Computed values

When a neutral vacancy on the Co sublattice (site 7 of 7) in V₃Co₁₃ [Amm2] (in the vanadium-rich limit, using a cell of 32 atoms) is calculated with PET-OMat-S (machine-learned potential), the energy of formation is 1.78 eV.
We ran AM05 on Al incorporated on the Ta sublattice in AlB2-type TaB₂ (25% Al doping) and found that its N(E) within ~0.4 eV of E_F is 0.277 states/eV per atom.
We ran MGGAC on InTe [Fm-3m] and found that its N(E) within ~0.4 eV of E_F is 0.426 states/eV per atom.
We ran MACE-MPA-0 (machine-learned potential) on MgGa₂Te₄ [I-42m] and found that its stiffness matrix element C44 is 16.60 GPa, its isotropic Poisson ratio (VRH) is 0.296, its polycrystalline longitudinal sound velocity is 3.157 km/s, its speed of sound (shear waves, polycrystal) is 1.700 km/s and its elastic Debye temperature θ_D is 176.0 K.
We ran GGA-PBEsol on Li incorporated on the Zn sublattice (site 1 of 3) in MgZnSSe [Cm] (sublattice concentration 1/9) (remark: doubtful) and found that its cell spin magnetic moment is 0.025 μB and its max. atomic spin moment m_s is 0.003 μB.
When Sr₂ZnPAs (110) [Cmc2₁] (4.1 Å thick film) is calculated with optB88-vdW (remark: doubtful: it includes the strain energy of another functional's geometry), the specific surface energy is 0.79 J/m^2.
When CoPTe (010) [Pca2₁] (11.6 Å thick film) is calculated with MACE-MPA-0 (machine-learned potential), the specific surface energy is 0.46 J/m^2.
We ran r²SCAN+SOC on Ru₃PtGeSi₃ (110) [P4mm] (8.5 Å thick film) (remark: doubtful) and found that its N(E) within ~0.2 eV of E_F is 0.360 states/eV per atom.
When Au₅SiSb [P4/mmm] is calculated with GGA-PBEsol (remark: doubtful), the N(E) within ~0.4 eV of E_F is 0.275 states/eV per atom.
When a two-dimensional crystal of Hf₂ZrSe₄Te₂ [Cm] (2 monolayers) is calculated with TASK (remark: doubtful), the electron affinity χ is 4.51 eV.
We ran r²SCAN+rVV10 on Au incorporated on the Ta sublattice (site 1 of 2) in 6R-TaS₂ (sublattice concentration 1/8) and found that its substitution energy is 4.77 eV.
When TaNb₂Mo₃ (010) [Cmm2] (11.4 Å thick film) is calculated with r²SCAN+SOC, the N(E) within ~0.2 eV of E_F is 0.842 states/eV per atom.